Simulation summary

Within DFT (r2SCAN), AlB5N3P3 (#8) is found to have a conduction-band effective mass of 0.52 mₑ.

InYAl2N4 (P-42m) (+1.5% biaxial strain in the (110) plane, other dimensions held) was studied in DFT-PBEsol, where its conduction-band effective mass equals 0.20 mₑ.

LiCuCl2 (#166) was studied in PBE+D3(BJ), where its conduction-band effective mass equals 0.38 mₑ.

Within vdW-DF, Sr2ScTaO6 (#38) ([001]–[100] shear strain: +3.6%) (remark: doubtful: the cell may not be fully relaxed) is found to have a conduction-band effective mass of 0.46 mₑ.

A 2D sheet of ZrTiSeS3O2 (biaxially strained in plane by +4%) was studied in DFT-PBEsol (remark: doubtful), where its conduction-band effective mass equals 0.65 mₑ.

tetragonal BaO2 was studied in DFT (r2SCAN), where its conduction-band effective mass equals 0.57 mₑ.

Within DFT-PBEsol, Pb2ZrTiO6 (#160) (-3% uniaxial deformation along [0001], cell otherwise fixed) (remark: doubtful) is found to have a conduction-band effective mass of 1.09 mₑ.

Within DFT (r2SCAN), KYSn2O6 (#38) (remark: doubtful) is found to have a conduction-band effective mass of 0.25 mₑ.

Within PBE+D3, K5AgSe3 (P-62m) is found to have a conduction-band effective mass of 0.26 mₑ.

FeTeSe (#31) was studied in DFT-PBE (remark: doubtful: the gap is so narrow that the bands may be inverted), where its conduction-band effective mass equals 1.24 mₑ.

Within DFT-PBE, Ga7PAs6 (#160) (-2.4% (0001) biaxial strain) is found to have a conduction-band effective mass of 0.04 mₑ.

Cd2ZnCl6 (P-3m1) was studied in PBE+D3(BJ), where its conduction-band effective mass equals 0.37 mₑ.

HfMoO4 (#123) was studied in DFT-PBEsol (remark: not the ground state; doubtful: the gap is so narrow that the bands may be inverted), where its conduction-band effective mass equals 1.28 mₑ.

Within DFT-PBE, Sr2HfZrO6 (Pmm2) is found to have a conduction-band effective mass of 0.58 mₑ.

Within GLLB-SC, Al2Ga2P3As (#6) (P = 2 GPa) is found to have a conduction-band effective mass of 0.31 mₑ.

Within SCAN, ScGaB2N4 (#111) (uniaxial [110] strain of +1.6%) is found to have a conduction-band effective mass of 0.98 mₑ.

Within GLLB-SC, GaAlN2 (#156) ((0001) biaxial strain, ε∥ = -3%, ε⊥ = 0) is found to have a conduction-band effective mass of 0.28 mₑ.

Within DFT-PBEsol, Li4AsH (#88) is found to have a conduction-band effective mass of 0.30 mₑ.

Within DFT (r2SCAN), GeSnO4 (#216) is found to have a conduction-band effective mass of 0.32 mₑ.

Ge2SbScTe5 (#156) was studied in DFT (LDA), where its conduction-band effective mass equals 0.43 mₑ.

CdSnO3 (R32) was studied in DFT-PBEsol, where its conduction-band effective mass equals 0.14 mₑ.

Mo4SSe7 (#156) (-1.5% (0001) biaxial strain) was studied in PBE+D3(BJ), where its conduction-band effective mass equals 0.53 mₑ.

Within PBEsol+D3(BJ), rock-salt SrS (Fm-3m) (+3% uniaxial strain along [001], other dimensions held) (remark: doubtful) is found to have a conduction-band effective mass of 0.40 mₑ.

Within DFT (LDA), α-Si3N4 (-1.5% (0001) biaxial strain) is found to have a conduction-band effective mass of 0.69 mₑ. As measured, Si3N4 (amorphous) has an electron mass of 0.5 m_e (film, approximate value).